DFT results

Zr4CP3 (Pm-3m) by PBEsol (remark: doubtful: the cell and its end members may not have kept one structure) => energy of mixing from ZrC and ZrP in the Fm-3m structure 170.2 meV/atom